Calculated properties

GGA-PBE run on ScBi2FeO6 in R3, Pb substituting for Bi (site 1 of 2), 1 in 6 finished: lattice constant a = 5.683 Å, lattice constant c = 14.14 Å, mean distance from the doped site to its 6 nearest neighbours = 2.567 Å, change in volume per atom = -2.858 %
PW91 run on CoNiSi2, (010) surface slab, film thickness ~12 Å, plane indexed on the ordered lattice, Pt replacing the outermost Co atoms finished: density of states within about 0.2 eV of the Fermi level = 0.406 states/eV per atom